## U2Pt2In (P4/mbm)
DFT-LDA results
remark: not the ground state
density of states within about 0.4 eV of the Fermi level: 2.559 states/eV per atom
spin polarisation near the Fermi level: 61.76 %
largest spin moment on one atom: 1.435 μB

## La3PdCu3 (C2), Lu substituting for La (12-fold site), 1 in 15
HSE12s results
density of states within about 0.4 eV of the Fermi level: 0.683 states/eV per atom

## NpIrSn (P-62m)
r²SCAN results
density of states within about 0.4 eV of the Fermi level: 0.817 states/eV per atom
spin polarisation near the Fermi level: 57.68 %
largest spin moment on one atom: 3.574 μB

## FeAl6 (Cmcm)
r2SCAN+SOC results
density of states within about 0.4 eV of the Fermi level: 0.307 states/eV per atom